We ran rev-vdW-DF2//r2SCAN+rVV10 on the etch reaction NiF2(s) + HCOOH(g) → NiF(HCOO)(g) + HF(g) of periodic bulk crystal of NiF₂ (space group P42/mnm) (remark: only r2SCAN+rVV10 has a lab check's verdict) and found that its overall reaction energy per removed atom is 2.36 eV.
When Ti on Hf's site next to interstitial N in monoclinic HfO2 (space group P21/c) (net spin 1 μB at charge 0 and 0 μB at charge -1) is calculated with HISS (remark: one charge is never the lowest (negative U); the host also self-traps holes; such values missed their lab check), the spectral width of the emission at T = 0 K (h⁺ capture, initial q = -1) is 0.59 eV.
We ran r2SCAN+rVV10//rev-vdW-DF2 on H loss from SiH₄* to give SiH₃* and H* on the Si-terminated (110) facet of Mo₃Si already carrying 8.9 Si adatoms per nm² (1.35 nm² cell) (remark: the same calculation in rev-vdW-DF2 missed its lab check on clean surfaces' barriers; it binds differently on the clean surface) and found that its change in apparent activation energy relative to the clean surface, both measured from the gas phase is 1.44 eV.
We ran HSE06 on HfO₂/Si(001) interface with a nearby oxygen vacancy (6.5 Å into the amorphous HfO2 from interface 1, the upper (001) face of Si against HfO2) (remark: one site in one model; a lower structure may be missing; this method missed its lab check) and found that its ε(+2/+1) − E_VBM, Si is 0.87 eV.
When an H atom (neighbours In at 1.79 Å (which has 4 O), Zn at 1.84 Å (3 O); nearest O at 2.52 and 2.52 Å) at an O vacancy holding one H (charge -1; as H on metal; the missing O was bonded to 2 In and 2 Zn; nearest metals Zn at 1.7 Å, In at 1.8 Å, Zn at 2.0 Å, In at 2.4 Å and In at 3.5 Å) in amorphous multicomponent oxide with In, Ga and Zn cations in a mole ratio of 2:1:3 is calculated with LAK on r2SCAN geometries (remark: such values missed their lab check, which had only other elements; a learned potential made the glass; it may ionize in a larger cell; metals trap two of the electrons, and in HSE06 such forms are almost never as stable as charge +1), the ²H C_Q is 0.058 MHz and the quadrupolar asymmetry parameter ηQ is 0.45.
When a Zn atom (neighbours O at 1.95, 2.00 and 2.07 Å; H at 1.65 Å; nearest metal In at 3.10 Å; 1.65 Å from the defect) at an O vacancy holding two H (charge 0; as two H on metals; the missing O was bonded to 2 In and 1 Zn; nearest metals Zn at 2.0 Å, In at 2.2 Å, In at 2.5 Å, Zn at 2.7 Å and In at 3.5 Å) in amorphous In-Zn oxide (In:Zn = 5:1) is calculated with HSE06 ΔSCF on r2SCAN geometries (remark: not checked against measurements; a learned potential made the glass; includes a lasting rearrangement of the glass), the Zn 2p chemical shift in binding energy, referenced to the average of all Zn sites in the defect-free film is 0.24 eV.
When a lone O ad-atom on Cu(110) is calculated with r2SCAN+rVV10 (remark: this method missed its lab check on barriers), the Ea for hopping along the fast-diffusion direction is 0.141 eV and the hopping diffusion barrier along the second easiest direction is 0.452 eV.
We ran r2SCAN on diffusion of interstitial platinum in Ta₂N (space group #162) (remark: not checked against measurements) and found that its barrier to migration parallel to the (001) plane is 1.95 eV, its upper bound on the barrier to 3D long-range migration, Em is 3.49 eV and its highest saddle-point energy along the Pt diffusion path relative to bulk Pt is 7.48 eV.